Calculations on the fifth transition state in the aqueous cleavage of the Si-O bond of SiF3-OHf(OH)3 (a cluster model of a silicate of Hf) by water (helped by H3PO4) (3 further explicit waters, etchant at 1 mol/L, associative path; at this point: Si-O breaks) with B3LYP-D4/C-PCM yield a Si-O distance (bond to the leaving group) of 2.499 Å and a magnitude of the imaginary frequency of 92 cm-1. With B3LYP-D4/C-PCM, we obtain for the second transition state in the aqueous cleavage of the Si-O bond of Si(CH3)(OH)2-OSi(OH)3 (a cluster model of a low-k organosilicate) by HO2⁻ (keeping its O-O bond) (3 further explicit waters, etchant at 1 mol/L, associative path; at this point: Si-O breaks and H transfer) a Si-O distance (bond to the leaving group) of 2.316 Å and a magnitude of the imaginary frequency of 157 cm-1. Calculations on the second intermediate in the aqueous cleavage of the Si-O bond of SiF-O at a corner of the prism Si6O9, on the edge between its two triangles, whose other corners bear H (a cluster model of SiO2) by H3PO4 (3 further explicit waters, etchant at 1 mol/L, associative path; at this point: adduct) with B3LYP-D4/C-PCM yield a Si-O distance (bond to the leaving group) of 1.736 Å. With ωB97X-D3(BJ), we obtain for the transition state of the gas-phase reaction Hf(CH3O)3Cp + SiH(OSiH3)3 → HfH(CH3O)2Cp + Si(OCH3)(OSiH3)3 (singlet path, step 1 of 2; second reactant: a molecular model of a hydride; surface modeled: silica) a Si-O distance (bond that the reaction forms) of 2.55 Å and a Si-O Mayer bond order (bond that the reaction forms) of 0.13. With B3LYP-D4/C-PCM, we obtain for the first transition state in the aqueous cleavage of the Si-O bond of Si(OSiH3)3-OH (a cluster model of SiO2) by OH⁻ with N(CH3)4⁺ (3 further explicit waters, etchant at 1 mol/L, its parts already together, associative path; at this point: Si-O forms and H transfer) a Si-O distance (bond to the leaving group) of 1.649 Å, a magnitude of the imaginary frequency of 187 cm-1, a Si-O distance (forming bond) of 2.400 Å and an angle between the forming bond and the bond to the leaving group of 79 degrees. With B3LYP-D4/C-PCM, we obtain for the first transition state in the aqueous cleavage of the Si-O bond of Si(OH)F2-OSiH3 (a cluster model of SiO2) by acid hydrolysis with H3O⁺ (2 further explicit waters, etchant at 1 mol/L, associative path; at this point: Si-O forms) a Si-O distance (bond to the leaving group) of 1.601 Å, a magnitude of the imaginary frequency of 140 cm-1, a Si-O distance (forming bond) of 2.302 Å and an angle between the forming bond and the bond to the leaving group of 83 degrees. Calculations on the TS3 structure on the aqueous-phase pathway for Si–O scission of SiF₃-OSiH₃ (a molecular model of SiO₂) by the HF₂⁻ anion (no further explicit waters, etchant at 1 mol/L, associative path; at this point: Si-O breaks) with B3LYP-D4/C-PCM yield a Si-O distance (bond to the leaving group) of 3.158 Å and a magnitude of the imaginary frequency of 58 cm-1. Calculations on the first transition structure for scission of the Si-O bond of Si(OH)₂F-OSi(OH)₃, a molecular model of SiO₂, by the F⁻ ion in water (4 further explicit waters, etchant at 1 mol/L, associative path; at this point: Si-F forms) with B3LYP-D4/C-PCM yield a Si-O distance (bond to the leaving group) of 1.622 Å, a magnitude of the imaginary frequency of 189 cm-1, a Si-F distance (forming bond) of 2.296 Å and an angle between the forming bond and the bond to the leaving group of 85 degrees. With B3LYP-D4/C-PCM, we obtain for TS1 for Si-O hydrolysis of Si(OH)F₂-OSiH₃ (SiO₂ cluster model) in water (1 further explicit water, in pure water, associative path; at this point: Si-O forms) a Si-O distance (bond to the leaving group) of 1.614 Å, a magnitude of the imaginary frequency of 155 cm-1, a Si-O distance (forming bond) of 2.274 Å and an angle between the forming bond and the bond to the leaving group of 81 degrees. Calculations on the transition state of the gas-phase reaction Si(OCH3)3(CH2CH2CH3) + cyclo[NHSiH2NHSiH2] → Si(OCH3)2(CH2CH2CH3)(NHSiH2NHSiH2OCH3) (singlet path, step 1 of 2; second reactant: a molecular model of a silazane ring of two Si; surface modeled: silicon nitride) with ωB97X-D3(BJ) yield a Si-O distance (bond that the reaction breaks) of 1.71 Å, a Si-O Mayer bond order (bond that the reaction breaks) of 0.88, a Si-N distance (bond that the reaction breaks) of 1.81 Å, a Si-N Mayer bond order (bond that the reaction breaks) of 0.89, a Si-N distance (bond that the reaction forms) of 2.27 Å and a Si-N Mayer bond order (bond that the reaction forms) of 0.41. With B3LYP-D4/C-PCM, we obtain for the second transition state in the aqueous cleavage of the Si-O bond of Si(CH2OH)(OH)2-OSiH3 (a cluster model of a low-k film or a silane's monolayer) by F⁻ (3 further explicit waters, etchant at 1 mol/L, associative path; at this point: Si-O breaks) a Si-O distance (bond to the leaving group) of 2.396 Å and a magnitude of the imaginary frequency of 120 cm-1. Calculations on the transition state of the gas-phase protolysis Si(OCH3)3(OH) + H2O → Si(OCH3)2(OH)2 + CH3OH (singlet path) with ωB97X-D3(BJ) yield a Si-O distance (breaking bond) of 1.83 Å, a Si-O Mayer bond order (breaking bond) of 0.71, a H-O distance (breaking bond) of 1.31 Å, a H-O Mayer bond order (breaking bond) of 0.37, a Si-O distance (forming bond) of 1.90 Å and a Si-O Mayer bond order (forming bond) of 0.83. With B3LYP-D4/C-PCM, we obtain for the fourth transition state in the aqueous cleavage of the Si-O bond of SiF3-OHf(OH)3 (a cluster model of a silicate of Hf) by OH⁻ (3 further explicit waters, etchant at 1 mol/L, associative path; at this point: Si-O breaks) a Si-O distance (bond to the leaving group) of 2.925 Å and a magnitude of the imaginary frequency of 83 cm-1. With B3LYP-D4/C-PCM, we obtain for the third transition state in the aqueous cleavage of the Si-O bond of Si(CH2CH2CF3)(OH)2-OSiH3 (a cluster model of a low-k film or a silane's monolayer) by water (helped by H3PO4) (3 further explicit waters, etchant at 1 mol/L, associative path; at this point: Si-O breaks and H transfer) a Si-O distance (bond to the leaving group) of 1.937 Å and a magnitude of the imaginary frequency of 683 cm-1. Calculations on the second intermediate in the aqueous cleavage of the Si-O bond of Si(OH)2-O in the ring Si(OH)2O(SiH2O)4 (a cluster model of SiO2) by HF2⁻ with NH4⁺ (3 further explicit waters, etchant at 1 mol/L, its parts already together, associative path; at this point: adduct) with B3LYP-D4/C-PCM yield a Si-O distance (bond to the leaving group) of 1.932 Å, a Si-F distance (new bond) of 1.683 Å and an angle between the new bond and the bond to the leaving group of 178 degrees. With ωB97X-D3(BJ), we obtain for the transition state of the gas-phase ligand exchange Rh(hfac)(CO)2 + SiH2Cl2 → RhH(CO)2 + SiHCl2OC(CF3)(CHC(CF3)(O)) (singlet path; hfac: hexafluoroacetylacetonate) a Si-O distance (forming bond) of 1.76 Å and a Si-O Mayer bond order (forming bond) of 0.79. Calculations on TS1 for Si–O cleavage by H₃PO₄ in the SiO₂ cluster model SiF₃-OSiH₃ in aqueous solution (no further explicit waters, etchant at 1 mol/L, associative path; at this point: Si-O forms) with B3LYP-D4/C-PCM yield a Si-O distance (bond to the leaving group) of 1.603 Å, a magnitude of the imaginary frequency of 146 cm-1, a Si-O distance (forming bond) of 2.216 Å and an angle between the forming bond and the bond to the leaving group of 83 degrees. Calculations on the gas-phase formation of SiBr(OH)₃ and HBr from SiBr₂(OH)₂ and H₂O by protonolysis with ωB97X-D3(BJ) yield a Si-O distance (new bond in the first product) of 1.62 Å, a Si-O Mayer bond order (new bond in the first product) of 1.30, a Hirshfeld charge on the Si in the first product of 0.51 e, a H-Br distance (new bond in the second product) of 1.42 Å and a H-Br Mayer bond order (new bond in the second product) of 0.99.